Calculated properties

With r²SCAN, we obtain for the (103) tetragonal Ni₄Y₃B₄C₃ surface (space group I4/mmm, tetragonal) (terminated by Y over Y and Ni) a work function of 2.61 eV. With r2SCAN+rVV10, we obtain for the (112) tetragonal AgTe₂Se surface (space group I4mm, tetragonal) (terminated by TeSe over AgTe) a work function of 4.81 eV.